Calculated properties

| crystal | symmetry | system | theory | remark | result |
|---|---|---|---|---|---|
| Mo2Ni3P | P63/mmc | (10-10) surface, 12.2 Å film | DFT-PBEsol | - | avg. NN distance rNN 2.385 angstrom; film thickness (nucleus to nucleus) 10.93 angstrom; minimum atomic pair distance r_min 2.215 angstrom |
| MoPt2-type VNi2 | - | (001) facet, 11.3 Å film | optB86b-vdW | - | mean density of states in a window of roughly ±0.2 eV centred on EF 1.200 states/eV per atom |
| ZrHf3Al2N2 | P3m1 | - | DFT-PBE | - | mean density of states in a window of roughly ±0.4 eV centred on EF 0.342 states/eV per atom |
| Na3BSeS2 | C2/c | - | r²SCAN+D3(BJ) | doubtful | directionally averaged hole effective mass (harmonic mean) 1.643 m₀ |
| LaTaO4 | P2/c | - | DFT-r2SCAN | - | lattice constant a 5.320 angstrom; b-axis length 5.721 angstrom; length of lattice vector c 5.480 angstrom; mass density 7.694 g/cm^3; avg. NN distance rNN 2.003 angstrom; interaxial angle β in the conventional cell 96.62 ° |
| HfSiC2 | R3m | (11-20) surface, 5.0 Å film | PET-OMAD-S (machine-learned potential) | - | surface energy γ 1.74 J m⁻² |
| Al3InGa4O12 | P-3m1 | - | DFT-PBE | - | formation enthalpy -2.10 eV atom⁻¹ |
| monoclinic NaOH | - | fluorine replacing oxygen, under +0.75% of biaxial strain in the (010) plane, 25% F | revPBE | - | total magnetic moment per cell 1 μ_B; largest atomic spin magnetic moment 0.575 μ_B |